Simulation summary

hybrid DFT (HSE06) predicts that a defect pair of a Sc atom occupying an Al lattice site and a C atom occupying a N lattice site (Sc_Al–C_N) in 2H-aluminum nitride has a binding energy (Fermi level in the middle of the gap, positive = bound) of -0.06 eV, a binding energy (Fermi level at the conduction band minimum, positive = bound) of -0.06 eV and a binding energy (neutral pair from neutral constituents, positive = bound) of 0.43 eV.

r²SCAN on a learned potential's paths gives Mg vacancy migration in calcium magnesium tungstate (space group P2₁/c) (ion charge: 2, path: the easiest) an E_mig of 5.73 eV.

r²SCAN with HSE06 band edges predicts that a F atom occupying a S lattice site (F_S) in IrSiS (space group P2₁/c) (remark: further charges may be stable) has a (+/0) charge transition level above the VBM of 1.38 eV, a (+/0) charge transition level below the CBM of 0.43 eV, a (0/−) charge transition level above the VBM of 1.61 eV and a (0/−) charge transition level below the CBM of 0.20 eV.

hybrid DFT (HSE06) predicts that Nb on Zr's site next to a vacancy of O in monoclinic ZrO2 (space group P21/c) has a binding energy (Fermi level at the host's own trapped hole's level, positive = bound) of -0.22 eV, a binding energy (Fermi level in the middle of the gap, positive = bound) of -0.22 eV, a binding energy (Fermi level at the conduction band minimum, positive = bound) of 0.30 eV and a binding energy (neutral pair from neutral constituents, positive = bound) of 0.56 eV.

DFT (r2SCAN) gives a neutral vanadium vacancy (Vac_V) in zircon-type gadolinium vanadate (V-rich conditions) a formation enthalpy of 13.64 eV.

hybrid DFT (HSE06) gives the (311) surface of half-Heusler TaCoSn (space group F-43m) (ending in half a plane of Sn over Co, from the bulk band edges) an ionization potential of 5.38 eV.

DFT (r2SCAN) gives the (110) surface of Mg2ZnN2 (space group I4/mmm) (ending in Mg2ZnN2 over Mg2ZnN2) a surface formation energy of 0.72 J/m2.

DFT (r2SCAN) predicts that the (101) surface plane of MgRh₄ (space group I4/m) (top layer a half-occupied layer of Mg, then Rh) has an E_vac − EF of 4.10 eV.

DD-RSH-CAM predicts that an As vacancy (V_As) in Ba₂MgAs₂ (space group Cmc2₁) (position 4a, x/a = 0, y/b = 0.44, z/c = 0.8) has a (3+/2+) charge transition level above the VBM of 0.14 eV, a (3+/2+) charge transition level below the CBM of 1.45 eV, a (2+/+) charge transition level above the VBM of 0.80 eV and a (2+/+) charge transition level below the CBM of 0.80 eV.

DFT (r2SCAN) gives the (001) surface of Al4TiO8 (space group C2/m) (ending in O over Al) an occupied surface-state level above the bulk VBM of 1.82 eV and an isotropic part of the surface stress tensor (positive for tension) of 1.7 N/m.

DFT (r2SCAN) predicts that a self-trapped electron in strontium aluminum fluoride (space group P2₁/c) has a self-trapping energy of 0.47 eV, an energy level below the conduction band minimum of 4.69 eV and a distortion energy E_dist of 4.22 eV.

r²SCAN+rVV10 with HSE06 band edges gives N on Si's site in Al2SiTe (space group I-42d) (in the growth that favours it most) (remark: further charges may be stable) a charge-state +1 formation energy (EF at the VB maximum) of 1.56 eV, a charge-state 0 formation energy (EF at the VB maximum) of 2.86 eV and a charge-state -1 formation energy (EF at the VB maximum) of 4.13 eV.

r²SCAN+rVV10 gives a random alloy of Ba₀.₃₁₂Sr₂.₆₈₈GeO (space group Pnma) a volume per atom of 26.0 Å³/atom.

DFT (r2SCAN) predicts that the (103) surface plane of BaRh₂GeP (space group I4mm) (top layer Rh, then P) has an E_vac − EF of 3.68 eV.

DFT (r2SCAN) gives a random alloy of Sr0.75Ba0.25NbO3 (space group Pm-3m) a mean nearest-neighbour Sr–O distance of 2.86 Å and a mean nearest-neighbour Ba–O distance of 2.89 Å.

DFT (r2SCAN) predicts that the (100) surface plane of KY(SeO₃)₂ (space group Pnma) (top layer Se, then O, 2 O and Y) has a surface relaxation Δz of the outer Se atoms (relative to the slab center, outward positive) of -0.22 Å.